Simulation summary

ωB97X-D3(BJ) gives the gas-phase oxidative addition Ni(CO)3 + SiHCl3 → NiH(SiCl3)(CO)3 (remark: the bond is only partly broken in the product) a Si-H distance (broken bond, in the product) of 1.65 Å, a Si-H Mayer bond order (broken bond, in the product) of 0.55, a Ni-Si distance (new bond in the product) of 2.28 Å, a Ni-Si Mayer bond order (new bond in the product) of 0.62, a Ni-H distance (new bond in the product) of 1.54 Å and a Ni-H Mayer bond order (new bond in the product) of 0.42.
B3LYP-D4/C-PCM predicts that the second transition state in the aqueous cleavage of the Si-H bond of Si(SiH3)3-H (a cluster model of silicon) by HF2⁻ (6 further explicit waters, etchant at 1 mol/L, associative path; at this point: Si-H breaks and 2 H transfers) has a Si-H distance (bond to the leaving group) of 1.861 Å and a magnitude of the imaginary frequency of 1073 cm-1.
B3LYP-D4/C-PCM predicts that the second transition state in the aqueous cleavage of the Si-H bond of Si(SiH3)3-H (a cluster model of silicon) by HF (2 further explicit waters, etchant at 1 mol/L, associative path; at this point: Si-H breaks and 2 H transfers) has a Si-H distance (bond to the leaving group) of 1.741 Å and a magnitude of the imaginary frequency of 884 cm-1.
ωB97X-D3(BJ) gives the reactant complex of the gas-phase ligand exchange SiH(CH3)2(N(CH3)2) + Al(CH3)3 → Si(CH3)3(N(CH3)2) + AlH(CH3)2 (spin-zero state) a Si-H distance (bond that the reaction breaks) of 1.48 Å, a Si-H Mayer bond order (bond that the reaction breaks) of 0.96, a Al-C distance (bond that the reaction breaks) of 1.98 Å, a Al-C Mayer bond order (bond that the reaction breaks) of 1.04, a Si-C distance (bond that the reaction forms) of 3.42 Å and a Si-C Mayer bond order (bond that the reaction forms) of 0.04.
ωB97X-D3(BJ) gives the transition structure for formation of SiI2(CH2CH3)2 and ZnH(C2H5) via gas-phase ligand exchange of SiHI2CH2CH3 with Zn(C2H5)2 (singlet-state reaction) a Si-H distance (breaking bond) of 1.58 Å, a Si-H Mayer bond order (breaking bond) of 0.54, a Zn-C distance (breaking bond) of 2.15 Å, a Zn-C Mayer bond order (breaking bond) of 0.43, a Si-C distance (forming bond) of 2.21 Å and a Si-C Mayer bond order (forming bond) of 0.62.
ωB97X-D3(BJ) predicts that the transition state of the gas-phase oxidative addition TaHCp2 + SiH4 → TaH2(SiH3)Cp2 (triplet channel, reaction step 1 of 2) has a Si-H distance (bond that the reaction breaks) of 1.55 Å, a Si-H Mayer bond order (bond that the reaction breaks) of 0.68, a Ta-Si distance (bond that the reaction forms) of 2.78 Å, a Ta-Si Mayer bond order (bond that the reaction forms) of 0.51, a Ta-H distance (bond that the reaction forms) of 2.15 Å and a Ta-H Mayer bond order (bond that the reaction forms) of 0.20.
ωB97X-D3(BJ) gives the gas-phase insertion reaction of SiHCl with SiHCl3 giving SiH2ClSiCl3 a Si-H distance (reacting bond in the first reactant) of 1.47 Å, a Si-H Mayer bond order (reacting bond in the first reactant) of 0.94 and a Hirshfeld charge on the Si in the first reactant of 0.35 e.
B3LYP-D4/C-PCM predicts that the intermediate in the aqueous oxidation of the Si-H bond of Si-H at a corner of a ten-atom cage cut from silicon and capped with H, as on a (111) face (a cluster model of silicon) by ClO⁻ (3 further explicit waters, etchant at 1 mol/L, multistep oxidation; at this point: adduct) has a Si-H distance (bond to the leaving group) of 1.498 Å, a Si-O distance (new bond) of 1.916 Å and an angle between the new bond and the bond to the leaving group of 90 degrees.
ωB97X-D3(BJ) predicts that the gas-phase protolysis SiH2Cl2 + CH3C(O)OH → SiHCl2OC(CH3)(O) + H2 has a Si-H distance (reacting bond in the first reactant) of 1.47 Å, a Si-H Mayer bond order (reacting bond in the first reactant) of 0.94, a Hirshfeld charge on the Si in the first reactant of 0.35 e, a H-O distance (reacting bond in the second reactant) of 0.97 Å and a H-O Mayer bond order (reacting bond in the second reactant) of 0.95.
B3LYP-D4/C-PCM gives the first transition state in the aqueous oxidation of the Si-H bond of SiH(GeH3)(OH)-H (a cluster model of SiGe) by peracetic acid (3 further explicit waters, etchant at 1 mol/L, multistep oxidation; at this point: Si-O forms and 2 H transfers) a Si-H distance (bond to the leaving group) of 1.488 Å, a magnitude of the imaginary frequency of 544 cm-1, a Si-O distance (forming bond) of 1.996 Å and an angle between the forming bond and the bond to the leaving group of 77 degrees.
B3LYP-D4/C-PCM gives the second intermediate in the aqueous cleavage of the Si-H bond of SiH3-H by OH⁻ with N(CH3)4⁺ (3 further explicit waters, etchant at 1 mol/L, its parts already together, associative path; at this point: with the bond broken and a new group on the center) a Si-H distance (bond to the leaving group) of 3.468 Å, a Si-O distance (new bond) of 1.644 Å and an angle between the new bond and the bond to the leaving group of 35 degrees.
ωB97X-D3(BJ) gives the first-order saddle point on the gas-phase protolysis pathway from SiHCl2OCH3 + CH3OH to SiCl2(OCH3)2 + H2 (singlet-state reaction) a Si-H distance (breaking bond) of 1.68 Å, a Si-H Mayer bond order (breaking bond) of 0.57, a H-O distance (breaking bond) of 1.15 Å, a H-O Mayer bond order (breaking bond) of 0.47, a Si-O distance (forming bond) of 1.79 Å and a Si-O Mayer bond order (forming bond) of 0.78.
ωB97X-D3(BJ) predicts that the transition state of the gas-phase ligand exchange RhH(CO)4 + SiH3N(CH3)2 → Rh(N(CH3)2)(CO)4 + SiH4 (singlet-state reaction) has a Si-H distance (forming bond) of 1.48 Å and a Si-H Mayer bond order (forming bond) of 0.93.
B3LYP-D4/C-PCM predicts that SiH2(OH)-H(aq) (before the bond indicated by the dash is attacked) has a Si-H distance (bond to the leaving group) of 1.485 Å.
ωB97X-D3(BJ) predicts that the gas-phase protolysis SiH(N(CH3)2)3 + CH3SH → Si(N(CH3)2)3(SCH3) + H2 has a Si-H distance (reacting bond in the first reactant) of 1.49 Å, a Si-H Mayer bond order (reacting bond in the first reactant) of 0.97, a Hirshfeld charge on the Si in the first reactant of 0.41 e, a H-S distance (reacting bond in the second reactant) of 1.34 Å and a H-S Mayer bond order (reacting bond in the second reactant) of 0.98.
ωB97X-D3(BJ) gives the first-order saddle point on the gas-phase protolysis pathway from SiHCl3 + CH3C(O)OH to SiCl3OC(CH3)(O) + H2 (singlet-state reaction) a Si-H distance (breaking bond) of 1.64 Å, a Si-H Mayer bond order (breaking bond) of 0.56, a H-O distance (breaking bond) of 1.18 Å, a H-O Mayer bond order (breaking bond) of 0.49, a Si-O distance (forming bond) of 1.76 Å and a Si-O Mayer bond order (forming bond) of 0.88.
B3LYP-D4/C-PCM predicts that the second transition state in the aqueous oxidation of the Si-H bond of SiH2(SiH3)-H (a cluster model of silicon) by H2O2 with NH3 (3 further explicit waters, etchant at 1 mol/L, its parts already together, multistep oxidation; at this point: H-O forms, Si-H breaks and O-O breaks) has a Si-H distance (bond to the leaving group) of 1.618 Å and a magnitude of the imaginary frequency of 628 cm-1.
B3LYP-D4/C-PCM predicts that the intermediate in the aqueous cleavage of the Si-H bond of Si(SiH3)3-H (a cluster model of silicon) by OH⁻ (4 further explicit waters, etchant at 1 mol/L, associative path; at this point: adduct) has a Si-H distance (bond to the leaving group) of 1.612 Å, a Si-O distance (new bond) of 1.906 Å and an angle between the new bond and the bond to the leaving group of 177 degrees.
ωB97X-D3(BJ) gives the homogeneous gas-phase reaction in which SiH(CH3)2(N(CH3)2) exchanges a ligand with BH3 to yield SiH2(CH3)(N(CH3)2) and BH2CH3 a Si-H distance (new bond in the first product) of 1.49 Å, a Si-H Mayer bond order (new bond in the first product) of 0.95, a Hirshfeld charge on the Si in the first product of 0.36 e, a B-C distance (new bond in the second product) of 1.56 Å, a B-C Mayer bond order (new bond in the second product) of 1.16 and a Hirshfeld charge on the B in the second product of 0.18 e.